Task: estimate the rev-vdW-DF2 result for the reaction Mo((CH3)3CN)2(N(CH3)2)2(g) + 4 O2(g) → Mo(s) + 2 CH3C(CH2)CH3(g) + 4 CO2(g) + 7 H2(g) + 2 N2(g) (remark: this method missed its lab check, putting depositions too far uphill).
Answer: reaction energy (electronic) -12.03 eV, reaction free energy at 200 °C with each gas at 1 bar -19.77 eV, reaction free energy at 300 °C with each gas at 1 bar -21.06 eV and reaction free energy at 400 °C with each gas at 1 bar -22.37 eV

Task: estimate the optB88-vdW//rev-vdW-DF2 result for the reaction Rh(acac)(cod)(g) + 11 O2(g) → Rh(s) + 11 CO2(g) + 2 CO(g) + 19/2 H2(g) (acac: acetylacetonate, cod: 1,5-cyclooctadiene) (remark: this method missed its lab check, putting depositions too far uphill).
Answer: reaction energy (electronic) -39.95 eV, reaction free energy at 200 °C with each gas at 1 bar -47.95 eV, reaction free energy at 300 °C with each gas at 1 bar -49.27 eV and reaction free energy at 400 °C with each gas at 1 bar -50.62 eV

Task: estimate the RPBE//rev-vdW-DF2 result for RuCl4 (g) + 2 CH3OH (g) = Ru (s) + 2 HCHO (g) + 4 HCl (g) (remark: this method missed its lab check, putting depositions too far uphill).
Answer: reaction energy (electronic) 0.44 eV, reaction free energy at 200 °C with each gas at 1 bar -1.89 eV, reaction free energy at 300 °C with each gas at 1 bar -2.27 eV and reaction free energy at 400 °C with each gas at 1 bar -2.65 eV